Task: estimate the BLYP result for Sr2OsH6 [Fm-3m].
Answer: calculated band gap 2.48 eV

Task: estimate the LDA result for a S-for-Se substitution (next to 1 Cu and 2 In) in CuIn4AlSe8 [P-42m, No. 111] (site fraction 1/16) (remark: doubtful: it includes the strain energy of another functional's geometry).
Answer: substitution energy -0.27 eV

Task: estimate the r²SCAN result for MgCd3Pt6Si2 [R3m, No. 160].
Answer: volume 16.5 Å³ per atom

Q: What does PBEsol+DMFT give for a neutral vacancy on the Ta sublattice in TaIrCo4 [F-43m, No. 216] (24-atom simulation cell)?
A: The largest lasting moment of a d shell in the paramagnet is 0.780 μB and the largest instantaneous moment of a d shell is 1.604 μB.

Q: What does r²SCAN give for Ca6CuPtAu [P312, No. 149] (remark: doubtful)?
A: The energy of mixing from Ca6Pt2Au and Ca6Cu2Au in the P-31m structure is -2.678 meV/atom.

Task: estimate the r2SCAN+D3(BJ)-ATM result for the (0 0 1) Mg4VO5 surface [I4/m, No. 87] (slab thickness = 8.5 Å) (remark: not the ground state).
Answer: electron affinity 1.39 eV

Q: What does MACE-MPA-0 (machine-learned potential) give for NbVW2 [F-43m, No. 216]?
A: The bulk modulus is 287 GPa.

Q: What does PBEsol give for a Gd-for-Ag substitution in chalcopyrite silver aluminum telluride (site fraction 1/10) (remark: doubtful)?
A: The net spin moment of the cell is 7.726 μB and the largest spin moment on one atom is 7.023 μB.

Q: What does r2SCAN+SOC give for neutral interstitial As in La2Ir4GeAs3 [P-4m2, No. 115] (30-atom cell, μi = μi(pure element)) (remark: doubtful: it includes the strain energy of another functional's geometry)?
A: The defect formation energy is 3.30 eV.

Task: estimate the r2SCAN+rVV10 result for the (1 0 0) ZrNbN surface [P4/nmm, No. 129] (slab thickness = 9.9 Å).
Answer: density of states within about 0.2 eV of the Fermi level 0.503 states/eV per atom

Task: estimate the HSE03 result for the (110) surface of Pb6S5 [C2/m] (11.8 Å film).
Answer: work function 3.10 eV

Q: What does HSE06 give for MgZn3SSe3 [Cm]?
A: The calculated widest gap near the Fermi level is 2.816 eV and the calculated gap between filled and empty levels is 2.816 eV.